r²SCAN run on anatase (TiO2), Bi(Ti) center, net spin 1 μB at charge 0 and 0 μB at charge -1 (remark: one charge is never the lowest (negative U); from an extrapolated curve; such barriers missed their lab check, and real ones can be far lower) finished: classical capture barrier from the configuration-coordinate curves (electron capture at charge 0) = 0.00 eV
HISS run on ZnO, As(Zn) center, net spin 1 μB at charge +2 and 0 μB at charge +1 (remark: one charge is never the lowest (negative U); one vibration describes it poorly; from an extrapolated curve; such barriers missed their lab check, and real ones can be far lower) finished: classical capture barrier from the configuration-coordinate curves (hole capture at charge +1) = 0.00 eV
HSE06 run on 4H-SiC [P63mc], S on C's site next to a vacancy of Si, on the hexagonal site of C and the quasi-cubic site of Si, net spin 1 μB at charge -1 and 0 μB at charge -2 (remark: the carrier changes its orbital on the way; such barriers missed their lab check, and real ones can be far lower) finished: classical capture barrier from the configuration-coordinate curves (electron capture at charge -1) = 0.15 eV, Marcus capture barrier (electron capture at charge -1) = 0.18 eV, Marcus capture barrier (hole capture at charge -2) = 2.17 eV
HISS run on GaAs, C(As)–V(As) pair, net spin 1 μB at charge +1 and 0 μB at charge 0 (remark: one charge is never the lowest (negative U); one vibration describes it poorly; such barriers missed their lab check, and real ones can be far lower) finished: classical capture barrier from the configuration-coordinate curves (hole capture at charge 0) = 0.09 eV
HISS run on MgO [Fm-3m], Zn on Mg's site, net spin 1 μB at charge +1 and 0 μB at charge 0 (remark: such barriers missed their lab check, and real ones can be far lower) finished: classical capture barrier from the configuration-coordinate curves (hole capture at charge 0) = 0.10 eV
HSE06 run on sinoite (Si2N2O), Co(Si) center, net spin 5 μB at charge 0 and 4 μB at charge -1 (remark: such barriers missed their lab check, and real ones can be far lower) finished: classical capture barrier from the configuration-coordinate curves (hole capture at charge -1) = 0.15 eV, Marcus capture barrier (hole capture at charge -1) = 0.14 eV
r²SCAN run on AlN, Sc(Al)–V(Al) pair, net spin 1 μB at charge -2 and 0 μB at charge -3, in a metastable form at charge -2 (remark: such barriers missed their lab check, and real ones can be far lower) finished: classical capture barrier from the configuration-coordinate curves (electron capture at charge -2) = 1.22 eV, Marcus capture barrier (electron capture at charge -2) = 1.63 eV
HISS run on α-Al2O3 [R-3c], Mo on Al's site, net spin 1 μB at charge -2 and 0 μB at charge -3 (remark: such barriers missed their lab check, and real ones can be far lower) finished: classical capture barrier from the configuration-coordinate curves (electron capture at charge -2) = 0.04 eV, Marcus capture barrier (electron capture at charge -2) = 0.04 eV
HSE06 run on monoclinic HfO2 [P21/c], S on O's site next to interstitial H, on the O site with 3 Hf neighbours at a mean 2.08 Å, net spin 1 μB at charge 0 and 0 μB at charge -1 (remark: one charge is never the lowest (negative U); such barriers missed their lab check, and real ones can be far lower) finished: classical capture barrier from the configuration-coordinate curves (electron capture at charge 0) = 0.14 eV, Marcus capture barrier (electron capture at charge 0) = 0.22 eV
DD-r2SCAN run on hexagonal La2O3 [P-3m1], Sc on La's site, net spin 1 μB at charge +1 and 0 μB at charge 0 (remark: the host also self-traps holes; from an extrapolated curve; such barriers missed their lab check, and real ones can be far lower) finished: classical capture barrier from the configuration-coordinate curves (hole capture at charge 0) = 0.00 eV
HISS run on beta-Ga2O3 [#12], Mo(Ga) center, on the Ga site with 6 O neighbours at a mean 2.00 Å, net spin 1 μB at charge +2 and 2 μB at charge +1 (remark: the carrier changes its orbital on the way; the host also self-traps holes; such barriers missed their lab check, and real ones can be far lower) finished: classical capture barrier from the configuration-coordinate curves (hole capture at charge +1) = 0.43 eV, Marcus capture barrier (hole capture at charge +1) = 0.36 eV
HISS run on beta-Si3N4, Ge(Si)–H(i) pair, net spin 1 μB at charge -2 and 0 μB at charge -3, in a metastable form at charge -2 (remark: it has rearranged away from the named sites; one charge is never the lowest (negative U); the pair isn't bound at some charges; such barriers missed their lab check, and real ones can be far lower) finished: classical capture barrier from the configuration-coordinate curves (electron capture at charge -2) = 0.01 eV, Marcus capture barrier (electron capture at charge -2) = 0.00 eV, Marcus capture barrier (hole capture at charge -3) = 1.96 eV